First-principles data

## Ni3Sn-type Ni₃In, Co-on-Ni substitution (CoNi), 1 out of 18
PBEsol+DMFT results
largest long-lived d-shell local moment in the paramagnetic state: 1.221 μB
maximum equal-time d-shell moment: 1.689 μB

## tetragonal Mn₂Co₃Ni₃ (P4mm, no. 99), neutral Ni-site vacancy (VNi) (next to 4 Co, 4 Mn and 4 Ni), cell size N_atoms = 32
PBEsol+DMFT results
largest long-lived d-shell local moment in the paramagnetic state: 3.481 μB
maximum equal-time d-shell moment: 3.656 μB